Simulation summary

With HISS, we obtain for monoclinic HfZrO4 (HZO) (space group C2/m) a calculated band gap of 6.7 eV.
With rSCAN, we obtain for orthorhombic TiNbGe (space group Pmm2) a calculated band gap of 0.0 eV.
With DFT-HSE06, we obtain for CdZn3S2Se2 (space group R3m) a lowest optical phonon at the zone centre (negative if imaginary) of 37.66 cm⁻¹.
With DFT-r2SCAN, we obtain for tetragonal GeSi5 (space group I-4m2) (under uniaxial strain of -3% in the [110] direction, other dimensions fixed) an energy relative to the unstrained cell of 9.622 meV/atom and a uniaxial stress, positive in tension of -5.015 GPa.